Calculated properties

Formula	Space group	Theory	Result
Ag₃TaSe₃S	#160	r2SCAN+rVV10 and r2SCAN	maximum longitudinal piezoelectric stress coefficient 0.07 C m⁻²; maximum d33 over all directions 5.0 pC/N; maximum shear piezoelectric charge constant 8.6 pC/N; hydrostatic charge coefficient dh (absolute value) 0.2 pC/N; highest longitudinal piezoelectric coefficient g 102 mV m/N; max. thickness-mode k² 0.3 %
Sr2AlSbTe5	Cmc21	r2SCAN+rVV10 and r2SCAN	maximum longitudinal piezoelectric stress coefficient 0.60 C m⁻²; hydrostatic charge coefficient dh (absolute value) 6.7 pC/N; max. thickness-mode k² 1.1 %
calcium ruthenium trioxide	#182	PBEsol+U	maximum longitudinal piezoelectric stress coefficient 0.04 C m⁻²; maximum d33 over all directions 0.2 pC/N; maximum shear piezoelectric charge constant 3.2 pC/N; hydrostatic charge coefficient dh (absolute value) 0.0 pC/N; highest longitudinal piezoelectric coefficient g 1.9 mV m/N; max. thickness-mode k² 0.0 %
Cu₂WTe₄	#111	r2SCAN+rVV10 and r2SCAN	maximum longitudinal piezoelectric stress coefficient 0.07 C m⁻²; maximum d33 over all directions 2.1 pC/N; maximum shear piezoelectric charge constant 6.7 pC/N; hydrostatic charge coefficient dh (absolute value) 0.0 pC/N; highest longitudinal piezoelectric coefficient g 24.5 mV m/N; max. thickness-mode k² 0.2 %
BaAgAuGeSe₄	#5	r2SCAN+rVV10 and r2SCAN	maximum longitudinal piezoelectric stress coefficient 0.21 C m⁻²; maximum d33 over all directions 14.7 pC/N; hydrostatic charge coefficient dh (absolute value) 0.9 pC/N; highest longitudinal piezoelectric coefficient g 120 mV m/N; max. thickness-mode k² 0.9 %; maximum e31,f of a clamped film 0.35 C m⁻²
TiSnO₄	#109	r²SCAN	maximum longitudinal piezoelectric stress coefficient 0.52 C m⁻²; maximum d33 over all directions 2.0 pC/N; maximum shear piezoelectric charge constant 4.7 pC/N; hydrostatic charge coefficient dh (absolute value) 1.2 pC/N; highest longitudinal piezoelectric coefficient g 2.5 mV m/N; max. thickness-mode k² 0.1 %
monoclinic Cu₂SiS₃	#9	r²SCAN	maximum longitudinal piezoelectric stress coefficient 0.17 C m⁻²; maximum d33 over all directions 1.4 pC/N; maximum shear piezoelectric charge constant 2.0 pC/N; hydrostatic charge coefficient dh (absolute value) 0.8 pC/N; highest longitudinal piezoelectric coefficient g 16.9 mV m/N; max. thickness-mode k² 0.2 %
WO₂(TeO₃)	#9	r²SCAN	maximum longitudinal piezoelectric stress coefficient 5.15 C m⁻²; maximum d33 over all directions 83.5 pC/N; maximum shear piezoelectric charge constant 104 pC/N; hydrostatic charge coefficient dh (absolute value) 52.1 pC/N; highest longitudinal piezoelectric coefficient g 138 mV m/N; max. thickness-mode k² 67.9 %
MnTi(SO₄)₃	#161	r2SCAN+U and HSE06	maximum longitudinal piezoelectric stress coefficient 0.16 C m⁻²; maximum d33 over all directions 3.4 pC/N; maximum shear piezoelectric charge constant 6.6 pC/N; hydrostatic charge coefficient dh (absolute value) 1.1 pC/N; highest longitudinal piezoelectric coefficient g 32.8 mV m/N; max. thickness-mode k² 0.3 %
calcium sulfate	#180	r²SCAN	maximum longitudinal piezoelectric stress coefficient 0.00 C m⁻²; maximum d33 over all directions 0.0 pC/N; maximum shear piezoelectric charge constant 0.9 pC/N; hydrostatic charge coefficient dh (absolute value) 0.0 pC/N; highest longitudinal piezoelectric coefficient g 0.0 mV m/N; max. thickness-mode k² 0.0 %
Mg₄MnTe₄Se	#82	r2SCAN+rVV10 and HSE06	maximum longitudinal piezoelectric stress coefficient 0.17 C m⁻²; maximum d33 over all directions 4.4 pC/N; maximum shear piezoelectric charge constant 7.6 pC/N; hydrostatic charge coefficient dh (absolute value) 0.0 pC/N; highest longitudinal piezoelectric coefficient g 66.2 mV m/N; max. thickness-mode k² 0.6 %
NbIrSn	#216	r²SCAN	maximum longitudinal piezoelectric stress coefficient 1.15 C m⁻²; maximum d33 over all directions 7.0 pC/N; maximum shear piezoelectric charge constant 12.1 pC/N; hydrostatic charge coefficient dh (absolute value) 0.0 pC/N; highest longitudinal piezoelectric coefficient g 25.3 mV m/N; max. thickness-mode k² 1.7 %
BaCaAs₂	#187	r2SCAN+rVV10 and r2SCAN	maximum longitudinal piezoelectric stress coefficient 0.06 C m⁻²; maximum d33 over all directions 1.4 pC/N; maximum shear piezoelectric charge constant 2.8 pC/N; hydrostatic charge coefficient dh (absolute value) 0.0 pC/N; highest longitudinal piezoelectric coefficient g 15.6 mV m/N; max. thickness-mode k² 0.1 %
ZrO2	Pca21	r²SCAN	maximum longitudinal piezoelectric stress coefficient 1.52 C m⁻²; maximum d33 over all directions 3.3 pC/N; maximum shear piezoelectric charge constant 8.6 pC/N; hydrostatic charge coefficient dh (absolute value) 8.6 pC/N; highest longitudinal piezoelectric coefficient g 14.8 mV m/N; max. thickness-mode k² 2.9 %
V₃Mo(PO₄)₆	#1	r2SCAN+U and HSE06	maximum longitudinal piezoelectric stress coefficient 0.36 C m⁻²; maximum d33 over all directions 2.7 pC/N; maximum shear piezoelectric charge constant 3.5 pC/N; hydrostatic charge coefficient dh (absolute value) 1.9 pC/N; highest longitudinal piezoelectric coefficient g 15.3 mV m/N; max. thickness-mode k² 0.5 %
MnSc₂VO₆	#1	r2SCAN+U and HSE06	maximum longitudinal piezoelectric stress coefficient 1.73 C m⁻²; maximum d33 over all directions 8.3 pC/N; maximum shear piezoelectric charge constant 11.7 pC/N; hydrostatic charge coefficient dh (absolute value) 7.1 pC/N; highest longitudinal piezoelectric coefficient g 36.7 mV m/N; max. thickness-mode k² 5.8 %